r2SCAN+rVV10 gives SiH3(NMe2) adsorbed on InP(100)-(2×2), ending in P dimers with one H each (molecular adsorption, coverage 0.72 nm⁻²) a Q_Bader(adsorbate), net of -0.02 e and an adsorption-induced vacuum level shift of -0.28 eV. rev-vdW-DF2//r2SCAN+rVV10 predicts that the reaction Mn* + 2 Cl* + C2H6(g) → Mn vacancy + MnCl(C2H5)(g) + HCl(g) at a top Mn atom (originally bonded to 5 Cl) on MnCl₂(10-14) (A = 1.58 nm² per surface cell) (remark: r2SCAN+rVV10 missed its lab check on which materials etch) has an energy of the overall reaction per atom removed of 4.43 eV. r2SCAN meta-GGA gives a Zn atom (bonded to 4 O; 3.76 Å from the defect) at an O vacancy (charge +2; the missing O was bonded to 4 Zn; nearest metals Zn at 1.9 Å, Zn at 2.1 Å, Zn at 2.4 Å, Zn at 2.9 Å and Zn at 2.9 Å) in amorphous oxide of In and Zn in the atomic ratio 1:3 (remark: such values missed their lab check; a learned potential made the glass) a ⁶⁷Zn C_Q of -12.2 MHz and an asymmetry parameter of the nuclear quadrupole interaction of 0.21. harmonic transition-state theory on rev-vdW-DF2 gives the reaction Cu(CH3C(O)CHC(CH2)O)(acac)* → Cu(acac)* + CH3C(O)CHC(CH2)O* on Al/Cu-terminated η2-CuAl(001) (axes b < c < a) (acac: acetylacetonate) (remark: this method missed its lab check on barriers) a log10 k_fwd (s⁻¹) at 200 °C of -0.1, a log10 k_fwd (s⁻¹) at 300 °C of 2.3, a log10 k_fwd (s⁻¹) at 400 °C of 3.9 and a log10 kb (s⁻¹ per site, unit coverages) at 300 °C of -3.4. r2SCAN+rVV10 predicts that Y/Ta co-substituted Hf₀.₅Zr₀.₅O₂ (monoclinic, P21/c) with cation fractions of 6.25% and 6.25%, respectively (epitaxial constraint: polar phase (001), biaxial strain -2%, orientation of lowest energy for this phase, 1 SQS, Hf₁₄Zr₁₄Y₂Ta₂O₆₄) has a half the trace of the in-plane stress tensor (tensile positive) of -9.7 GPa. HSE06 hybrid DFT predicts that technetium substituting for zirconium in baddeleyite (zirconia) (spin magnetic moments of 1 and 2 μB in charge states -2 and -3, respectively) (remark: the spin is unsure; a lower electronic state was found; one charge is never the lowest (negative U); one vibration describes it poorly; the host also self-traps holes; from an extrapolated curve; such barriers missed their lab check, and real ones can be far lower) has a Marcus barrier for hole capture in charge state -3 of 1.11 eV. HSE06 + transition-state theory with a kT/h prefactor gives an O vacancy near the interface of amorphous SiO2 on β-Ga2O3(-201) (1.0 Å into the β-Ga2O3 from interface 1, total charge +2, reaction: H in the O vacancy + H on a nearby anion → the vacancy + H2) (remark: one path at one site in one model; not checked against measurements) a log10 kf (kf in s⁻¹, ZPE-corrected) at 125 °C of -16.4 and a log10 kf (kf in s⁻¹, ZPE-corrected) at 400 °C of -4.2. rev-vdW-DF2//r2SCAN+rVV10 gives the reaction OH(surface) + 1/2 Br2(g) → Br(surface) + 1/2 O2(g) + 1/2 H2(g) on Br-substituted hydroxylated α-Al₂O₃(0001), initially 15.3 bridging OH per nm², with 10.2 per nm² of them replaced by Br (A = 1.37 nm² per surface cell) (remark: not checked against measurements; a rebuilt layer, which a real surface needn't reach) a ΔEr averaged over coverage from 0 to this value of 2.37 eV. r2SCAN meta-GGA predicts that Pb-doped InP (F-43m, 3.1×10²⁰ cm⁻³, 1.56% of In sites substituted) (periodically arranged neutral impurities, cell dimensions from r2SCAN+rVV10 for the undoped crystal, no spin-orbit interaction) (remark: not checked against measurements; the conduction band edge is ill-defined) has a minority-spin energy shift of the lowest split CBM component (doped minus undoped) of -0.148 eV, a spectral weight of the lowest component of the split conduction band minimum in the minority-spin channel of 66 %, a minority-spin CB edge shift (doped − undoped), second-lowest split level of 0.209 eV and a spectral weight of the second-lowest minority-spin level derived from the conduction-band edge of 33 %. HSE06 on r2SCAN geometries predicts that an O atom (bonded to 2 Ga and 1 Zn; 2.61 Å from the defect) at interstitial H (charge -1; as H on metal; nearest metals Ga at 1.5 Å, Zn at 2.1 Å, Ga at 2.5 Å, Ga at 2.8 Å and Ga at 2.9 Å) in amorphous Ga-Zn oxide (Ga:Zn = 5:1) (remark: such values missed their lab check; a learned potential made the glass; usually not the lowest form at this charge) has a ¹⁷O C_Q of 6.06 MHz. HSE06-D3(BJ)//r2SCAN+rVV10 gives the reaction O-Hf(OiPr)3* → O-HfH(OiPr)2* + Me2C=O (β-hydride elimination; following O-H* + Hf(OiPr)4 → O-Hf(OiPr)3* + iPrOH; the grafted Hf is bonded to one O and one OH of the surface) on (101) surface of α-cristobalite SiO₂ with 4.9 Q³ silanols per nm² (lateral cell size 1.63 nm²) a computed E_gap (thin slab, incl. surface states, before reaction) of 6.14 eV, a highest occupied level of the slab relative to the vacuum level before the reaction of -7.28 eV, a pre-reaction slab LUMO (vs. vacuum) of -1.14 eV, a computed thin-slab band gap with surface states for the activated complex of 4.76 eV, a computed thin-slab band gap including surface states after the reaction and removal of any gaseous product of 6.16 eV and a slab HOMO energy vs. vacuum after reaction (any gas-phase product removed) of -7.32 eV. HSE06 on r2SCAN geometries predicts that an O atom (bonded to 1 In and 3 Zn; 3.89 Å from the defect) at an O vacancy (charge +2; the missing O was bonded to 2 In and 2 Zn; nearest metals Zn at 2.0 Å, In at 2.4 Å, Zn at 2.6 Å, In at 2.9 Å and Zn at 3.3 Å) in amorphous oxide of In and Zn in the atomic ratio 1:5 (remark: such values missed their lab check; a learned potential made the glass) has a ¹⁷O C_Q of 1.52 MHz.